Simulation summary

1. Ge2 P3 Sb1 (space group Pnma), temperature: 300, carriers: holes, doping: 19: r2SCAN longitudinal modulus used as AMSET input 43 GPa
2. Ag1 Cl1 (space group P6₃/mmc), temperature: 300, carriers: holes, doping: 19: strained cells' stresses (r2SCAN+rVV10) longitudinal modulus used as AMSET input 65 GPa
3. Ge1 Mg2 O4 (space group Fd3̄m), temperature: 300, bands: hse06, carriers: electrons, doping: 19: strained cells' stresses (r2SCAN) longitudinal modulus used as AMSET input 323 GPa
4. Ag1 Sc1 Te2 (space group R3̄m), temperature: 600, bands: hse06, carriers: electrons, doping: 19: strained cells' stresses (r2SCAN+rVV10) longitudinal modulus used as AMSET input 85 GPa
5. In1 O4 Sb1 (space group I4₁md), temperature: 300, bands: hse06, carriers: holes, doping: 19: strained cells' stresses (r2SCAN) longitudinal modulus used as AMSET input 287 GPa
6. K2 O2 Pb1 (space group P1̄): strained cells' stresses (r2SCAN) longitudinal modulus used as AMSET input 42 GPa
7. Cd1 Ge1 Li2 Te4 (space group I4̄2m): strained cells' stresses (r2SCAN+rVV10) longitudinal modulus used as AMSET input 46 GPa
8. Be3 Se4 Zn1 (space group I4̄2m), temperature: 300, bands: hse06, carriers: holes, doping: 19: strained cells' stresses (r2SCAN) longitudinal modulus used as AMSET input 140 GPa